First-principles data

Formula & System & Method & Remark & Built-in voltage (top electron barrier minus bottom, at zero displacement field) [V] \\
\hline
polar Pca2_1 ZrO2(001) slab between the (110) faces of two molybdenum electrodes shorted together & 8 cation planes thick, bcc Mo strained to fit the film, abrupt single-domain model, polarization counted from cubic fluorite, with 1/2 O removed for each outermost cation at its top interface & r²SCAN+rVV10 & not checked against measurements; such voltages were far off in lab checks, mostly with the wrong sign & -0.21 \\
polar tetragonal (P4mm) PbZr0.5Ti0.5O3(001) slab between the (001) faces of two short-circuited gold electrodes & 16 cation planes thick, ending in (Zr,Ti)O2 below and PbO above, ordered alloy, fcc Au strained to fit the film, abrupt single-domain model & LDA on r²SCAN+rVV10 geometries & not checked against measurements; sensitive to the k-mesh; such voltages were far off in lab checks, mostly with the wrong sign & 0.33 \\